First-principles data

a-Si3N4 with 4.3 NH2 sites and 4.3 NH sites per nm² of surface, surface N atom (bonded to 2 H and Si, and to Al of the adsorbate; 0.9 Å below the adsorbate-free surface's top heavy atom) beside intact adsorbed AlMe3, coverage = 0.86/nm2 / r2SCAN on r2SCAN+rVV10 geometries (remark: one small patch, and a learned potential made the glass; the surface is metastable, as it has a lower form) / Bader charge of N (ground state): -1.68 e / Bader charge of N (with the core hole, counting its charge): -1.50 e